We ran DFT-r2SCAN on OsReTa (space group I4mm) and found that its G is 135 GPa and its Young's modulus (Y) is 354 GPa.
We ran DFT-r2SCAN on Bi2CdInSr (space group R-3m) and found that its G is 17 GPa and its Young's modulus (Y) is 45 GPa.